YBiOSe2 [P4/nmm] was studied in r²SCAN+rVV10, where its E_hull equals 56 meV per atom, its cohesive energy equals 4.93 eV/atom, its volumetric mass density equals 6.71 g/cm³ and its heat of formation with spin-orbit effects included equals -1.851 eV/atom.
KUO2(NO3)3 [C2/c, No. 15] was studied in DFT (r2SCAN), where its formation enthalpy equals -1.28 eV/atom.
Within r²SCAN+rVV10, Cs6Dy21S34Cl [C2/m] is found to have a m*h,b of 1.5 mₑ, a hole effective mass mh* normal to the (001) plane of 2.6 mₑ and a hole effective mass along [100] of 32 mₑ.
CaCoNiB2 [I-4m2, No. 119] was studied in DFT (r2SCAN), where its reflectivity at 450 nm equals 37 %, its reflectivity at 550 nm equals 49 %, its reflectivity at 633 nm equals 49 % and its reflectivity at 650 nm equals 51 %.